We ran r2SCAN+rVV10 on Fe₂PdS₄ (R-3m) and found that its density is 5.06 g/cm³, its energy above competing phases is 206 meV/atom, its cohesive energy is 4.13 eV/atom and its states at Fermi level is 0.36 per eV per atom.

When the (001) surface of AlPS4 (P-42c) is calculated with r2SCAN+rVV10, the ionization energy is 6.5 eV.